Simulation summary

Ag2BiGeO5 (space group P-1)
functional: r2SCAN+rVV10
density: 7.32 g/cm³
energy above competing phases: 80 meV/atom
cohesive energy: 4.04 eV/atom

CuFeNbO6 (space group #16)
functional: r2SCAN+U
density: 5.17 g/cm³
energy above competing phases: 161 meV/atom

Tl5Gd3O12 (space group #164)
functional: r2SCAN meta-GGA
density: 9.12 g/cm³
energy above competing phases: 40 meV/atom
cohesive energy: 4.67 eV/atom
states at Fermi level: 0.13 per eV per atom

NiFe2O4 (space group #74)
functional: r2SCAN+U
density: 5.28 g/cm³
expt.: NiFe2O4 (spinel, Fd-3m): density 5.38 g/cm³ (X-ray density)